DFT results

| Compound | System | Functional | Remark | log10(R_Pt(111)/R_Si3N4) for uptake at 150 °C | log10(R_Pt(111)/R_Si3N4) for uptake at 250 °C |
|---|---|---|---|---|---|
| bare Pt(111) versus amorphous Si3N4 with 4.3 NH2 and 4.3 NH per nm² | initial uptake of tris(acetylacetonato)ruthenium with no inhibitor, precursor at 10 Pa | transition-state theory on optB88-vdW//r2SCAN+rVV10 (no better than guessing on published processes) | r2SCAN+rVV10 missed its lab check on sticking probabilities; first steps on ideal surfaces, not a film's selectivity; one patch of a glass that a learned potential made; the slab has a lower form; this approach missed its lab check on selectivity; uptake on Pt(111) may be too high | 10.5 | 10.0 |